Simulation summary

Formula; Symmetry; Case; Theory; Remark; Result
(110) stannite CZGeS surface; No. 121; -; r2SCAN; on (110), next to Cu, S and Zn; energy of H2's fragments side by side in r2SCAN -0.25 eV
TeSe; No. 1; H interstitial; r2SCAN+rVV10, against HSE06's band edges; -; "defect's deepest level, from the nearer band edge 0.29 eV; defect's donor level, below the conduction-band bottom 0.29 eV; defect's acceptor level, above the valence-band top 0.73 eV; formation energy of interstitial H⁺ at the valence-band top 0.92 eV"
LaBa2O3; No. 71; N interstitial; r2SCAN; -; "volume that one added N atom takes up 31.6 Å³; change of the cell's net moment with one N atom added 0.00 μB"
YSi2 (yttrium disilicide); No. 191; dilute Rh dopant; r2SCAN; -; "heat of solution of Rh -3.13 eV; heat of solution of Rh at saturation -0.97 eV; change of volume by one atom of Rh -2.3 Å³"
ordered Ta0.5Nb0.5O2; No. 4; -; HSE06; -; net moment 0.00 μB/atom
Sn2Sb2Te4Se; P-3m1; -; HSE06+D3; -; "calculated least direct gap 0.14 eV; calculated band gap with spin-orbit coupling 0.15 eV; density 6.70 g/cm³; energy above competing phases 13 meV/atom"
AlCdSbTe; No. 160; neutral Te monovacancy, Te-rich conditions; r2SCAN+rVV10; -; defect formation energy 2.52 eV
(01-18) GaMnV6 surface; No. 166; -; r2SCAN; -; work function 4.60 eV
Zn3Zr3N; No. 227; neutral N monovacancy; r2SCAN; -; change of the net moment by a vacancy 0.00 μB
(001) Pd6B surface; No. 15; -; r2SCAN; -; surface energy 1.42 J/m2
CdCs2Te2; No. 72; -; r2SCAN+rVV10; -; volume 44.9 Å³/atom
Ga27As25N2; No. 1; neutral Ga monovacancy, Ga-rich conditions; r2SCAN; -; defect formation energy 2.97 eV
diboron trioxide-I; -; -; derived from HSE06, and from the study of self-trapping (r2SCAN, with the carrier's self-interaction removed), with any spin-orbit correction; -; calculated band gap, with any spin-orbit shift, less the depth of the self-trapped hole's level 6.24 eV
(20-1) Cu6Ni5 surface; No. 12; -; r2SCAN; -; surface energy 2.04 J/m2
β-triboron silicide; -; Zn on the Si site; r2SCAN, against HSE06's band edges; -; "defect's acceptor level, above the valence-band top 1.44 eV; defect's deepest level, from the nearer band edge 0.74 eV"
MgNiIn4; Cmcm; (112) surface, no spin; r2SCAN; -; work function 4.05 eV
Pb7Ti16O48C; No. 12; -; B3LYP; -; energy of formation -2.48 eV/atom
Al4CdAs4Se; No. 160; -; derived from a search for surface states (r2SCAN); may differ on a face or cut of like energy; share of the crystal's semilocal gap that the face keeps 76 %
realgar (arsenic monosulfide); -; (111) facet; r2SCAN+rVV10; -; surface energy 0.17 J/m2
Au3K2CsSb2; No. 166; As interstitial; r2SCAN+rVV10, against HSE06's band edges; -; "defect's acceptor level, above the valence-band top 0.81 eV; defect's deepest level, from the nearer band edge 0.54 eV"
(0001) Fe7Mn6 surface; No. 166; -; r2SCAN; -; adsorption energy of O by r2SCAN -1.22 eV
Be35CuSe36; No. 8; -; r2SCAN; -; "density 4.07 g/cm³; energy above competing phases 90 meV/atom; cohesive energy 3.99 eV/atom"
InSbS2; No. 166; -; r2SCAN+rVV10; -; energy of formation -0.45 eV/atom
BaHCl3; No. 14; -; r2SCAN+rVV10; -; bulk modulus 24 GPa